Crystal	Case	Functional	O–H bond length of the H with the most positive partial charge [Å]	ZPVE [kJ mol⁻¹]	Tellurium coordination number (CN)
[TeO(HO2)(OH)4]⁻(aq)	octahedral, singlet, ligand bound by 1 O, protonated at O; ligand, in any protonation state: peroxide	B3LYP-D4/C-PCM with no outer waters	0.976	191.5	6